According to r²SCAN, Cr$_{3}$CsRb$_{2}$Se$_{6}$ (Cm, No. 8) (remark: doubtful) has a hole mass (harmonic mean over directions) of 0.917 m_e.